DFT results

crystal	symmetry	functional	result
CsKThF₆	P3̄1c	r2SCAN meta-GGA	n(Th 5f) per atom summed over filled states 0.6; thorium 5f band centre (filled states only, valence band top at zero) -0.83 eV; n(F 2p) per atom summed over filled states 5.6; fluorine 2p band centre (filled states only, valence band top at zero) -0.92 eV
Hg3SnSe2F6	P-3m1	r2SCAN+rVV10	n(Hg 5d) per atom summed over filled states 9.9; mercury 5d band centre (filled states only, valence band top at zero) -4.96 eV; n(Sn 5s) per atom summed over filled states 0.5; tin 5s band centre (filled states only, valence band top at zero) -5.94 eV; n(Sn 5p) per atom summed over filled states 0.7; tin 5p band centre (filled states only, valence band top at zero) -3.37 eV
ordered ZrVSn₀.₅Si₀.₅	P4mm	r2SCAN meta-GGA	n(Sn 5p) per atom summed over filled states 3.1; occupied Sn 5p band center relative to the Fermi level -2.84 eV; n(Si 3p) per atom summed over filled states 3.1; occupied Si 3p band center relative to the Fermi level -2.94 eV
Pt₂ZnIn	P4/mmm	r2SCAN meta-GGA	n(Pt 5d) per atom summed over filled states 9.2; occupied Pt 5d band center relative to the Fermi level -3.71 eV; n(Zn 3d) per atom summed over filled states 10; occupied Zn 3d band center relative to the Fermi level -7.66 eV; n(In 5s) per atom summed over filled states 1.0; occupied In 5s band center relative to the Fermi level -7.52 eV
AcScPuO₆	P3̄1c	r2SCAN+U	n(Sc 3d) per atom summed over filled states 1.2; scandium 3d band centre (filled states only, valence band top at zero) -2.92 eV; n(Ac 6d) per atom summed over filled states 0.9; actinium 6d band centre (filled states only, valence band top at zero) -3.09 eV; n(Ac 5f) per atom summed over filled states 0.4; actinium 5f band centre (filled states only, valence band top at zero) -2.37 eV
Pd₈CuAs₂	Cm	r2SCAN meta-GGA	n(Pd 4d) per atom summed over filled states 9.3; occupied Pd 4d band center relative to the Fermi level -2.84 eV; n(Cu 3d) per atom summed over filled states 9.8; occupied Cu 3d band center relative to the Fermi level -1.91 eV; n(As 4s) per atom summed over filled states 1.6; occupied As 4s band center relative to the Fermi level -12.14 eV
V6PdAl	Pm-3	r2SCAN meta-GGA	n(V 3d) per atom summed over filled states 4.0; occupied V 3d band center relative to the Fermi level -1.57 eV; n(Pd 4d) per atom summed over filled states 9.0; occupied Pd 4d band center relative to the Fermi level -4.53 eV; n(Al 3p) per atom summed over filled states 2.6; occupied Al 3p band center relative to the Fermi level -2.91 eV
ScPtCu2	Pmmn	r2SCAN meta-GGA	n(Sc 3d) per atom summed over filled states 2.0; occupied Sc 3d band center relative to the Fermi level -2.87 eV; n(Pt 5d) per atom summed over filled states 9.1; occupied Pt 5d band center relative to the Fermi level -3.74 eV; n(Cu 3d) per atom summed over filled states 9.7; occupied Cu 3d band center relative to the Fermi level -3.03 eV